Computed values

Compound & Space group & System & Theory & Remark & Result \\
\hline
gallium(III) nitride & - & N-site P complexed with Ga-site Fe, most favourable atomic arrangement for each defect charge & HSE06 & not checked against measurements & (+1/0) charge transition level above the VBM at -1.5% hydrostatic volume change 0.976 eV; (+1/0) charge transition level above the VBM at +1.5% hydrostatic volume change 0.916 eV; CTL (+1/0) referenced to the valence band edge, -2% in-plane biaxial strain on (001) 0.783 eV; CTL (+1/0) referenced to the valence band edge, +2% in-plane biaxial strain on (001) 0.947 eV; (+1/0) charge transition level above the VBM at -1% strain under uniaxial stress along [100], most favorable defect orientation 0.882 eV; (+1/0) charge transition level above the VBM at +1% strain under uniaxial stress along [100], most favorable defect orientation 0.934 eV \\
α-quartz germania & - & O-site N complexed with O-site N, most favourable atomic arrangement for each defect charge & HSE06 & the pair may not be bound; its two charges lie on unlike sites or axes; not checked against measurements & (0/-2) charge transition level above the VBM at -1.5% hydrostatic volume change 4.310 eV; (0/-2) charge transition level above the VBM at +1.5% hydrostatic volume change 4.214 eV; CTL (0/-2) referenced to the valence band edge, -2% in-plane biaxial strain on (001) 4.376 eV; CTL (0/-2) referenced to the valence band edge, +2% in-plane biaxial strain on (001) 4.113 eV; (0/-2) charge transition level above the VBM at -1% strain under uniaxial stress along [100], most favorable defect orientation 4.325 eV; (0/-2) charge transition level above the VBM at +1% strain under uniaxial stress along [100], most favorable defect orientation 4.271 eV \\
diamond-cubic Ge & Fd-3m & Se on Ge's site, in its lowest form at each charge & HSE06 & - & (+2/+1) charge transition level above the VBM at -1.5% hydrostatic volume change 0.254 eV; (+2/+1) charge transition level above the VBM at +1.5% hydrostatic volume change 0.236 eV; CTL (+2/+1) referenced to the valence band edge, -2% in-plane biaxial strain on (001) 0.148 eV; CTL (+2/+1) referenced to the valence band edge, +2% in-plane biaxial strain on (001) 0.042 eV; CTL (+2/+1) referenced to the valence band edge at -1% strain, uniaxial loading along [110] 0.176 eV; CTL (+2/+1) referenced to the valence band edge at +1% strain, uniaxial loading along [110] 0.192 eV \\
bixbyite indium(III) oxide & Ia-3, cubic & In-site Sn complexed with O-site N, most favourable atomic arrangement for each defect charge & HSE06 & the supercell may bias an open shell's anisotropy; not checked against measurements & (+1/0) charge transition level above the VBM at -1.5% hydrostatic volume change 1.367 eV; (+1/0) charge transition level above the VBM at +1.5% hydrostatic volume change 1.387 eV; charge transition level ε(+1/0) relative to the VBM at -2% biaxial strain in the (001) plane, most favorable defect orientation 1.405 eV; charge transition level ε(+1/0) relative to the VBM at +2% biaxial strain in the (001) plane, most favorable defect orientation 1.400 eV; (+1/0) charge transition level above the VBM at -1% strain under uniaxial stress along [110], most favorable defect orientation 1.384 eV; (+1/0) charge transition level above the VBM at +1% strain under uniaxial stress along [110], most favorable defect orientation 1.381 eV \\
cadmium telluride & - & Te-site vacancy complexed with a Te-site vacancy, most favourable atomic arrangement for each defect charge & HSE06 & the pair may not be bound; not checked against measurements & (+4/+2) charge transition level above the VBM at -1.5% hydrostatic volume change 0.278 eV; (+4/+2) charge transition level above the VBM at +1.5% hydrostatic volume change 0.498 eV; charge transition level ε(+4/+2) relative to the VBM at -2% biaxial strain in the (001) plane, most favorable defect orientation 0.236 eV; charge transition level ε(+4/+2) relative to the VBM at +2% biaxial strain in the (001) plane, most favorable defect orientation 0.409 eV; (+4/+2) charge transition level above the VBM at -1% strain under uniaxial stress along [110], most favorable defect orientation 0.326 eV; (+4/+2) charge transition level above the VBM at +1% strain under uniaxial stress along [110], most favorable defect orientation 0.387 eV \\
Cu2O & Pn-3m & Zn on Cu's site next to interstitial H, in its lowest form at each charge & HSE06 & the supercell may bias an open shell's anisotropy; a charge isn't stable at this strain; not checked against measurements & (0/-1) charge transition level above the VBM at -1.5% hydrostatic volume change 2.057 eV; (0/-1) charge transition level above the VBM at +1.5% hydrostatic volume change 2.212 eV; charge transition level ε(0/-1) relative to the VBM at +2% biaxial strain in the (001) plane, most favorable defect orientation 2.028 eV; (0/-1) charge transition level above the VBM at -1% strain under uniaxial stress along [110], most favorable defect orientation 2.104 eV; (0/-1) charge transition level above the VBM at +1% strain under uniaxial stress along [110], most favorable defect orientation 2.106 eV \\
baddeleyite (zirconium dioxide) & - & O-site N complexed with Zr-site Ge, most favourable atomic arrangement for each defect charge & HSE06 & its two charges lie on unlike sites or axes; not checked against measurements & (+3/+1) charge transition level above the VBM at -1.5% hydrostatic volume change 2.111 eV; (+3/+1) charge transition level above the VBM at +1.5% hydrostatic volume change 2.169 eV; CTL (+3/+1) referenced to the valence band edge, -2% in-plane biaxial strain on (001) 2.054 eV; CTL (+3/+1) referenced to the valence band edge at -1% strain, uniaxial loading along [100] 2.113 eV; CTL (+3/+1) referenced to the valence band edge at +1% strain, uniaxial loading along [100] 2.156 eV \\
silicon & - & In on a lattice site complexed with In on a lattice site, most favourable atomic arrangement for each defect charge & HSE06 & - & (0/-1) charge transition level above the VBM at -1.5% hydrostatic volume change 0.804 eV; (0/-1) charge transition level above the VBM at +1.5% hydrostatic volume change 0.814 eV; charge transition level ε(0/-1) relative to the VBM at -2% biaxial strain in the (001) plane, most favorable defect orientation 0.742 eV; charge transition level ε(0/-1) relative to the VBM at +2% biaxial strain in the (001) plane, most favorable defect orientation 0.671 eV; (0/-1) charge transition level above the VBM at -1% strain under uniaxial stress along [110], most favorable defect orientation 0.763 eV; (0/-1) charge transition level above the VBM at +1% strain under uniaxial stress along [110], most favorable defect orientation 0.792 eV \\
HfZrO4 & Pc & Si on Hf's site next to W on Hf's site, an ordered alloy, in its lowest form at each charge & HSE06 & the supercell may bias an open shell's anisotropy; not checked against measurements & (+1/0) charge transition level above the VBM at -1.5% hydrostatic volume change 3.922 eV; CTL (+1/0) referenced to the valence band edge at -1% strain, uniaxial loading along [100] 3.853 eV; CTL (+1/0) referenced to the valence band edge at +1% strain, uniaxial loading along [100] 3.906 eV \\
m-hafnia & - & Hf-site Y complexed with Hf-site W, most favourable atomic arrangement for each defect charge & HSE06 & the supercell may bias an open shell's anisotropy; not checked against measurements & (+1/0) charge transition level above the VBM at -1.5% hydrostatic volume change 3.078 eV; (+1/0) charge transition level above the VBM at +1.5% hydrostatic volume change 3.050 eV; CTL (+1/0) referenced to the valence band edge, -2% in-plane biaxial strain on (001) 3.170 eV; CTL (+1/0) referenced to the valence band edge, +2% in-plane biaxial strain on (001) 3.040 eV; CTL (+1/0) referenced to the valence band edge at -1% strain, uniaxial loading along [100] 3.086 eV; CTL (+1/0) referenced to the valence band edge at +1% strain, uniaxial loading along [100] 3.018 eV \\
indium(III) phosphide & - & P-site vacancy complexed with P-site N, most favourable atomic arrangement for each defect charge & HSE06 & - & (+1/-1) charge transition level above the VBM at -1.5% hydrostatic volume change 0.951 eV; (+1/-1) charge transition level above the VBM at +1.5% hydrostatic volume change 1.055 eV; charge transition level ε(+1/-1) relative to the VBM at -2% biaxial strain in the (001) plane, most favorable defect orientation 0.752 eV; charge transition level ε(+1/-1) relative to the VBM at +2% biaxial strain in the (001) plane, most favorable defect orientation 0.915 eV; (+1/-1) charge transition level above the VBM at -1% strain under uniaxial stress along [110], most favorable defect orientation 0.930 eV; (+1/-1) charge transition level above the VBM at +1% strain under uniaxial stress along [110], most favorable defect orientation 0.987 eV \\
α-Al2O3 & R-3c & Ge on Al's site next to a vacancy of Al, in its lowest form at each charge & HSE06 & the spin is unsure; the supercell may bias an open shell's anisotropy; not checked against measurements & (0/-1) charge transition level above the VBM at -1.5% hydrostatic volume change 1.349 eV; (0/-1) charge transition level above the VBM at +1.5% hydrostatic volume change 1.351 eV; CTL (0/-1) referenced to the valence band edge, -2% in-plane biaxial strain on (001) 1.277 eV; CTL (0/-1) referenced to the valence band edge, +2% in-plane biaxial strain on (001) 1.242 eV; (0/-1) charge transition level above the VBM at -1% strain under uniaxial stress along [100], most favorable defect orientation 1.337 eV; (0/-1) charge transition level above the VBM at +1% strain under uniaxial stress along [100], most favorable defect orientation 1.334 eV \\